Calculated properties

Mg4NiSb [Immm] / r2SCAN meta-GGA / imaginary part of the dielectric constant due to interband transitions at 0.5 eV: 31 / imaginary part of the dielectric constant due to interband transitions at 0.75 eV: 28 / imaginary part of the dielectric constant due to interband transitions at 1 eV: 29 / imaginary part of the dielectric constant due to interband transitions at 1.25 eV: 25 / imaginary part of the dielectric constant due to interband transitions at 1.5 eV: 28 / imaginary part of the dielectric constant due to interband transitions at 2 eV: 26
barium gold bismuth oxide (Ba5AuBi2O) [P4/mmm, #123] / r2SCAN+rVV10 / density of states at the Fermi energy including spin-orbit interaction: 0.35 per eV per atom
C20H15N3O [P-1, #2] / HSE06 hybrid DFT / calculated minimum direct energy gap: 3.76 eV / calculated E_gap with SO coupling: 3.74 eV
lithium calcium copper hydride (LiCa2CuH6) [Fm-3m, #225] / HSE06 hybrid DFT / calculated minimum direct energy gap: 1.01 eV / calculated E_gap with SO coupling: 1.01 eV